Al₃NP₂ (P3m1, trigonal) by PBEsol → crystal density 2.579 g cm⁻³, mean NN distance 2.131 angstrom, unit cell dimension a 3.604 angstrom, unit-cell edge length c 8.978 angstrom, average distance from the Al site to its first coordination shell 2.206 angstrom